* YZrI6 (space group P2/m, No. 10): DFT-HSE06 theoretical band gap 0.88 eV
* NaTlCr2Cl6 (space group R3, No. 146): r2SCAN+rVV10 theoretical band gap 0.00 eV
* Ga2B3P5O20 (space group P1, No. 1): DFT-r2SCAN theoretical band gap 6.38 eV
* KAcMo2O8 (space group P-3m1, No. 164): DFT-HSE06 theoretical band gap 6.09 eV
* anhydrous lithium hydroxide (LiOH) (space group P4/nmm, No. 129): DFT-HSE06 theoretical band gap 6.04 eV
* Li2InAlS4 (space group I-4, No. 82): DFT-HSE06 theoretical band gap 4.04 eV
* Zr2Mn3Co3Ir2 (space group I-4): DFT-r2SCAN theoretical band gap 0.00 eV
* ordered ZrBr1.5Cl0.5 (space group Pm, No. 6): DFT-HSE06 theoretical band gap 1.19 eV